Task: estimate the r²SCAN+rVV10 result for C₁₄H₁₈N₄O₄S₂ (space group P1̄, triclinic).
Answer: hole mass (at 10° from the normal to the bc plane) 14 m_e and hole mass (at 17° from [011]) 42 m_e

Q: What does r²SCAN+rVV10 give for C3H16Cd2N2O14S3 (space group P-1)?
A: The hole mass (at 4° from [110]) is 4.8 m_e and the hole mass (at 12° from [1−10]) is 39 m_e.

Q: What does r2SCAN give for Zn₃As₂O₆ (space group Pbam, orthorhombic)?
A: The hole mass (along a) is 2.2 m_e, the hole mass (along b) is 2.4 m_e and the hole mass (along c) is 2.4 m_e.

Q: What does r²SCAN+U give for Na2CdNiCl6 (space group R3)?
A: The hole mass (in the ab plane) is 20 m_e and the hole mass (along c) is 24 m_e.

Q: What does r²SCAN+rVV10 give for C₂₁H₁₄N₂OS (space group P1̄, triclinic)?
A: The hole mass (at 14° from a) is 4.9 m_e, the hole mass (at 8° from [1−11]) is 6.6 m_e and the hole mass (at 26° from [011]) is 38 m_e.

Q: What does r2SCAN give for the magnesium oxide MgO (space group P6₃/mmc, hexagonal)?
A: The hole mass (in the ab plane) is 3.8 m_e and the hole mass (along c) is 1.1 m_e.

Task: estimate the r²SCAN+rVV10 result for TlSrLaBr6 (space group P-31c).
Answer: hole mass (in the ab plane) 0.80 m_e and hole mass (along c) 0.89 m_e

Q: What does r2SCAN give for Hf₂ON₂ (space group P1, triclinic)?
A: The hole mass (at 17° from the normal to the ac plane) is 1.3 m_e, the hole mass (at 8° from the normal to the ab plane) is 1.4 m_e and the hole mass (at 5° from a) is 2.2 m_e.